First-principles data

Compound, Space group, System, Theory, Formation energy [eV]
Ge7SSe2Te4, "Cm, no. 8", "neutral Ge vacancy (site 4 of 7), 42-atom cell, from the pure elements", DFT-PBEsol, 0.64